With DFT-HSE06, we obtain for a titanium-for-hafnium substitution next to a tin-for-hafnium substitution in baddeleyite-type hafnium(IV) oxide (charge -1, spin 1/2, about C1 symmetry, nucleus: O with 3 Hf at 2.12 to 2.21 Å and 1 Ti at 2.19 Å, 2.19 Å from the atom with the most spin) a ¹⁷O principal hyperfine coupling constant (smallest in magnitude) of -1.31 MHz, a ¹⁷O principal hyperfine coupling constant (middle by magnitude) of 4.11 MHz, a ¹⁷O principal hyperfine coupling constant (largest in magnitude) of 4.37 MHz and a core-polarisation term of the isotropic ¹⁷O HFCC of 0.38 MHz.
Calculations on F on O's site next to Zn on Al's site in alpha-Al2O3 (space group R-3c) (charge +1, spin 1/2, about C1 symmetry, nucleus: O with 3 Al at 1.84 to 1.95 Å and 1 Zn at 1.91 Å, 2.78 Å from the atom with the most spin) with DFT-HSE06 yield a ¹⁷O principal hyperfine coupling constant (smallest in magnitude) of 0.17 MHz, a ¹⁷O principal hyperfine coupling constant (middle by magnitude) of 0.39 MHz, a ¹⁷O principal hyperfine coupling constant (largest in magnitude) of -15.3 MHz and a core-polarisation term of the isotropic ¹⁷O HFCC of 4.14 MHz.
With DFT-HSE06, we obtain for a tin-for-gallium substitution next to a lithium-for-gallium substitution in monoclinic gallium sesquioxide (charge 0, spin 1/2, on the Ga site with 6 O at a mean 2.00 Å and the Ga site with 6 O at a mean 2.00 Å, about C1 symmetry, nucleus: O with 2 Ga at 1.90 to 2.05 Å and 1 Li at 2.15 Å, with the most spin) a ¹⁷O principal hyperfine coupling constant (smallest in magnitude) of 80.2 MHz, a ¹⁷O principal hyperfine coupling constant (middle by magnitude) of 82.9 MHz, a ¹⁷O principal hyperfine coupling constant (largest in magnitude) of -315 MHz and a core-polarisation term of the isotropic ¹⁷O HFCC of 113 MHz.
Calculations on a boron-for-magnesium substitution next to an aluminum-for-magnesium substitution in periclase (magnesium monoxide) (charge +1, spin 1/2, about Cs symmetry, nucleus: O with 5 Mg at 1.96 to 2.05 Å, 2.76 Å from the atom with the most spin) with DFT-HSE06 yield a ¹⁷O principal hyperfine coupling constant (smallest in magnitude) of -36.9 MHz, a ¹⁷O principal hyperfine coupling constant (middle by magnitude) of -36.9 MHz, a ¹⁷O principal hyperfine coupling constant (largest in magnitude) of -50.5 MHz and a core-polarisation term of the isotropic ¹⁷O HFCC of 2.86 MHz.
Calculations on a niobium-for-zirconium substitution next to a nitrogen-for-oxygen substitution in monoclinic zirconium(IV) oxide (charge -1, spin 1/2, on the O site with 4 Zr at a mean 2.21 Å, about C1 symmetry, nucleus: O with 3 Zr at 2.16 to 2.26 Å and 1 Nb at 2.20 Å, 2.2 Å from the atom with the most spin) with DFT-HSE06 yield a ¹⁷O principal hyperfine coupling constant (smallest in magnitude) of 3.04 MHz, a ¹⁷O principal hyperfine coupling constant (middle by magnitude) of 3.93 MHz, a ¹⁷O principal hyperfine coupling constant (largest in magnitude) of -7.71 MHz and a core-polarisation term of the isotropic ¹⁷O HFCC of 1.71 MHz.
Calculations on an yttrium-for-zirconium substitution next to a gallium-for-hafnium substitution in hafnium zirconate (HfZrO4) (space group Pc, No. 7) (polar orthorhombic phase, Hf and Zr in alternate (001) planes, charge -1, spin 1/2, about C1 symmetry, nucleus: O with 2 Hf at 2.03 to 2.23 Å and 1 Zr at 2.18 Å, 2.51 Å from the atom with the most spin) with DFT-HSE06 (remark: this charge is never the stable one) yield a ¹⁷O principal hyperfine coupling constant (smallest in magnitude) of -2.26 MHz, a ¹⁷O principal hyperfine coupling constant (middle by magnitude) of -2.67 MHz, a ¹⁷O principal hyperfine coupling constant (largest in magnitude) of -59.1 MHz and a core-polarisation term of the isotropic ¹⁷O HFCC of 16.0 MHz.